DFT results

At the DFT-r2SCAN level, Ba3CaRhO6 [R-3c] shows an electric field gradient V_zz at Ba of -13.1 ×10²¹ V/m², a (V_xx − V_yy)/V_zz at the Ba site of 0.88, an abs(C_Q) for Ba of 74.8 MHz, a highest ν_NQR(Ba) of 42.0 MHz, an electric field gradient V_zz at Ca of -6.04 ×10²¹ V/m² and a (V_xx − V_yy)/V_zz at the Ca site of 0.06.
According to DFT-r2SCAN, Ac3Al4Sn2 [C2/m] has a mean net atomic charge of Ac from Bader analysis of 1.50 e, a mean net atomic charge of Al from Bader analysis of -0.10 e and a mean net atomic charge of Sn from Bader analysis of -2.05 e.
At the r2SCAN+rVV10 level, BaSeS3 [P21/m] shows an electron DOS effective mass of 0.50 mₑ, a conduction-band effective DOS at 300 K of 8.8e+18 per cm³, a splitting between the lowest and second-lowest conduction bands of 0.50 eV, an effective hole mass of 0.81 mₑ, a valence-band density-of-states effective mass of 1.6 mₑ and a hole effective density of states (Nv) at 300 K of 5e+19 per cm³.
At the DFT-r2SCAN level, Sr2Fe2P2N [C2/m] shows an asymptotic Curie temperature of -1520 K.
At the r2SCAN+U level, CaFeTi2O6 [P42/nmc] shows a hole effective density of states (Nv) at 300 K of 2.9e+20 per cm³, a spacing between the uppermost valence band and the next one of like spin of 0.00 eV and an energy separation between the spin-up and spin-down valence-band maxima of 0.40 eV.
According to DFT-r2SCAN, Mn5Co2 [R-3m] has a volume scaling exponent of the magnetic moment of 0.68 and a bulk modulus (K) of 115 GPa.
At the DFT-r2SCAN level, Pd(PO4)(OH) [P-1] shows a cell volume per atom of 10.4 Å3/atom.
At the r2SCAN+rVV10 level, Cs3KMg2I8 [P-3m1] shows a mean net atomic charge of Cs from Bader analysis of 0.86 e, a mean net atomic charge of K from Bader analysis of 0.80 e, a mean net atomic charge of Mg from Bader analysis of 1.65 e and a mean net atomic charge of I from Bader analysis of -0.84 e.
At the DFT-r2SCAN level, La3Pd3Al [Cmcm] shows an electric field gradient V_zz at Al of 1.11 ×10²¹ V/m², a (V_xx − V_yy)/V_zz at the Al site of 0.42, an abs(C_Q) for Al of 3.92 MHz and a highest ν_NQR(Al) of 1.14 MHz.
At the DFT-r2SCAN level, ZrPd3In2 [P-3m1] shows a shear modulus of 34.4 GPa, a Young's modulus E of 95.5 GPa, a Poisson's ratio of 0.39, a theoretical density of 10 g/cm3, a bulk modulus (K) of 143 GPa and a universal anisotropy index A^U of 2.4.
At the DFT-r2SCAN level, Mo6AlSn [Pm-3] shows an optical dielectric constant (real part, 633 nm) of 5.0 and an imaginary part of the dielectric constant at a wavelength of 633 nm of 33.
According to r2SCAN+rVV10, C5H13NO [P212121] has a calculated min. direct gap of 5.87 eV.